First-principles data

Q: What does DFT (r2SCAN) give for CsLi$_{2}$Ba$_{2}$MgF$_{9}$ in P6$_{3}$/mmc?
A: The ΔE vs. competing phases is 26 meV/atom.

Q: What does DFT-PBE give for Heusler Ru$_{2}$TiSn?
A: The density is 9.82 g cm⁻³, the cohesion energy is 6.04 eV/atom and the density of states at the Fermi level is 0.04 per eV per atom.

Q: What does r2SCAN+rVV10 give for CuAuTe$_{4}$ in P2/c?
A: The total magnetic moment per atom is 0.00 μB per atom.

Task: estimate the hybrid DFT (HSE06) result for NaNbS$_{2}$ in P6$_{3}$/mmc.
Answer: E$_{f}$ -1.39 eV/atom

Q: What does DFT (r2SCAN) give for LaCu$_{4}$Al$_{4}$ in Cmcm (nonmagnetic calculation)?
A: The density is 5.50 g cm⁻³, the cohesion energy is 4.06 eV/atom and the density of states at the Fermi level is 0.31 per eV per atom.

Q: What does r2SCAN+rVV10 give for BaZrSe$_{3}$ in Pnma?
A: The modulus of rigidity is 31 GPa and the elastic modulus (E) is 80 GPa.

Task: estimate the DFT (r2SCAN) result for BaCrHO$_{2}$ in Ama2.
Answer: density 5.76 g cm⁻³ and cohesion energy 4.82 eV/atom

Q: What does DFT-PBEsol give for MnSn$_{2}$F$_{6}$ in P2$_{1}$/c?
A: The max. atomic moment is 4.12 Bohr magnetons, the μ_0M_s is 0.00 T and the energy by which FM order is favored over the best competing order is -2 meV per magnetic atom.